Task: estimate the PBE+D3(BJ)-ATM result for In2GaAlS6 (space group P-6m2).
Answer: bulk modulus B 81 GPa

Task: estimate the DFT-PBE result for In5Al2PAs6 (space group Imm2) (remark: doubtful: the gap is so narrow that the bands may be crossed or inverted).
Answer: calculated band-gap energy 0.0 eV